formula & system & functional & remark & thermodynamically stable charge state for E$_F$ at the Al$_{0.25}$Ga$_{0.75}$N valence band maximum [e] & most stable defect charge when the Fermi energy is at the bottom of the Al$_{0.25}$Ga$_{0.75}$N conduction band [e] \\
\hline
three-N-backbonded Ga dangling bond plus NH$_2$ near the interface between SiO$_2$ and the polar faces of Al$_{0.25}$Ga$_{0.75}$N & Al$_{0.25}$Ga$_{0.75}$N side of interface 1 with SiO$_2$ (Al$_{0.25}$Ga$_{0.75}$N(0001), metal polarity), distance 0.6 Å & HSE06 & one site in one model; shallow levels aren't counted; a lower structure may be missing; the passivant also bonds to other atoms; its depth differs with its charge & 2 & 0.00 \\
Ga vacancy near the interface of Si$_3$N$_4$ on the polar faces of Al$_{0.25}$Ga$_{0.75}$N & distance into Al$_{0.25}$Ga$_{0.75}$N from interface 1 of 0.7 Å, interface 1 being the metal-polar (0001) face of Al$_{0.25}$Ga$_{0.75}$N against Si$_3$N$_4$, neighbours 4 N & r²SCAN & one site in one model; shallow levels aren't counted; includes a wider rearrangement of the stack & 1 & -3 \\